MgZn3Se4 (magnesium zinc selenide) (space group No. 215), gold on the magnesium site, an ordered alloy / DFT-HSE06 / emission width at 300 K (electron capture at charge 0) 0.29 eV
polar-oriented GaN with SiO2 overlayers, added Ge atom (bonded to 3 N at 1.99 to 2.08 Å; 0.4 Å into the GaN from the interface at the Ga face (0001) of GaN) at a Ga dangling bond (backed by three N) with Ge in place of the Ga (charge 0; 0.4 Å into the GaN from the interface at the Ga face (0001) of GaN) in a stack / r²SCAN ΔSCF on HSE06 geometries (remark: atoms' shifts narrowly missed their lab check; one small model of the interface) / difference of the Ge 2p binding energy from that of gaseous GeH4 (the solid's counted from the valence band maximum of GaN, and the gas's from the vacuum level) -8.83 eV
bare monoclinic ZrO2(001) slab, etch step *ZrBr2 + HBr(g) → *ZrBr2-Br + H (on 1 O), where Br is shared with Zr (HBr splitting its H-Br bond; once the site has reacted with 2 HBr), 1.07 nm² cell / r²SCAN+rVV10 (remark: not checked against measurements; a barrierless path may exist; the molecule first splits at other atoms; the product isn't quite the equation's; the saddle may be that of another motion; the surface is metastable, as it has a lower form) / reverse barrier (from an intermediate) 0.32 eV
amorphous Ga-Zn oxide (Ga:Zn = 1:5), O atom (neighbours Ga at 1.85 Å (which has 4 O), Zn at 1.97 Å (4 O), Zn at 2.01 Å (4 O), Zn at 2.03 Å (3 O); 3.35 Å from the defect) at an O vacancy (charge 0; the missing O was bonded to 4 Zn; nearest metals Zn at 1.5 Å, Zn at 1.7 Å, Zn at 2.4 Å, Zn at 2.9 Å and Zn at 3.0 Å) / DFT-r2SCAN (remark: such values missed their lab check; a learned potential made the glass; includes a lasting rearrangement of the glass) / quadrupole coupling C_Q of ¹⁷O -1.63 MHz / field-gradient asymmetry η 0.78
clean InP(110) slab, band of the umbrella of CH3 bonded to N (mixed with the antisymmetric deformation of CH3 bonded to Si; 2 modes per cell) at the reacting site after the step SiMe3(NMe2) → SiMe3* + NMe2*, 1.5 nm² cell / r²SCAN+rVV10 (remark: the product may have lower forms) / harmonic wavenumber (intensity-weighted mean) 1429 cm-1 / harmonic wavenumber with D in place of H 1087 cm-1
product complex of the gas-phase silylation Co(Me-amd)2 + SiH4 → Co(Me-amd)(SiH3) + HMe-amd, quartet; HMe-amd: N,N'-dimethylacetamidine, Me-amd: N,N'-dimethylacetamidinate / PBE0-D3(BJ)//ωB97X-D3(BJ) (remark: not checked against measurements) / enthalpy at 298 K relative to the separated reactants -12.6 kJ/mol
amorphous 1:1:4 indium-gallium-zinc oxide, hydroxyl's O at interstitial H (charge -1; with two electrons trapped on metals) / HSE06 ΔSCF on r²SCAN geometries (remark: a learned potential made the glass; without the cell's charged background, about 0.2 eV higher per unit of positive charge; most sites may ionize in a larger cell; some sites aren't minima in HSE06; some sites include a lasting rearrangement of the glass; most sites are probably less stable than at charge +1) / core-level O 1s binding-energy shift (relative to its element's mean in the defect-free film, mean over the 7 sites where it's bonded to 3 Zn) 1.13 eV
In-Zn-O in the amorphous phase (In:Zn at. ratio 1:5), Zn atom (neighbours O at 1.87, 1.94, 1.95 and 2.41 Å; nearest metal Zn at 2.58 Å; 2.34 Å from the defect) at an O vacancy (charge +2; the missing O was bonded to 1 In and 3 Zn; nearest metals Zn at 2.2 Å, In at 2.3 Å, Zn at 2.3 Å, Zn at 2.5 Å and Zn at 3.3 Å) / HSE06 on r²SCAN geometries (remark: such values missed their lab check; a learned potential made the glass) / quadrupole coupling C_Q of ⁶⁷Zn 43.0 MHz / field-gradient asymmetry η 0.70
4H-carborundum (space group No. 186), gallium on the silicon site next to a carbon-on-silicon antisite, 4H polytype, charge -1, on the Si site with 4 C at 1.89 to 1.90 Å and the Si site with 4 C at 1.88 to 1.89 Å, atom: C with 4 C at 1.63 to 1.69 Å, part of the defect / DFT-r2SCAN / Bader charge of C (ground state) 0.09 e
bridged organosilica glass (SiCOH) with 25% CH2 and 75% O bridges (simulated as Si32C16O48H32), reaction Si-C + CH3OH → Si-OCH3 + H-C of one molecule with one Si-C bond, at one 1.86 Å bond picked as typical, with the attacked Si bonded to 2 O and 2 C, and the leaving C to 2 H and 2 Si at angles of 108°, 110° and 118° to the bond / r²SCAN on r²SCAN+rVV10 geometries (remark: barely checked against measurements; the glass is a bond-switching model; probably about 0.2 eV too low, to judge by coupled cluster on molecules) / transition-state energy (relative to the free gas and the empty glass) 2.10 eV / activation barrier (from the molecule's lowest state beside the bond) 2.44 eV
gaseous IrCl3Br, name: bromotrichloroiridium / binary-encounter-Bethe (BEB) theory on G0W0 levels//ωB97X-D3(BJ) (remark: not checked against measurements; a ground state's spin is unsure) / peak total electron-impact ionization cross section 20.2 Å² / electron energy at the peak of the ionization cross section 68 eV
Ge(110) surface with each topmost Ge atom bonded to one H atom, etch step (*Ge)(*GeH)2GeH + N2O(g) → (*GeH)2GeH-O-*Ge + N2(g) (N2O inserting O into the Ge-Ge back bond), 1.36 nm² cell / HSE06-D3(BJ)//r²SCAN+rVV10 (remark: its k-points omit Γ, so the gap may be too wide) / theoretical gap of the thin slab with its surface states (before the step) 2.47 eV / highest occupied level of the slab (before the step, relative to vacuum) -5.15 eV / lowest unoccupied level of the slab (before the step, relative to vacuum) -2.68 eV / theoretical gap of the thin slab with its surface states (at the transition state) 0.87 eV / theoretical gap of the thin slab with its surface states (after the step, with any gaseous product gone) 2.51 eV / highest occupied level of the slab (after the step, with any gaseous product gone, relative to vacuum) -5.16 eV